r²SCAN+rVV10 run on isolated Cu adatom at a close-packed step edge of Ir(100) finished: minimum Ir distance at the step's foot = 2.52 Å, AIM atomic charge at the step's foot = 0.30 e, size of the Hirshfeld local spin moment at the step foot = 0.00 μB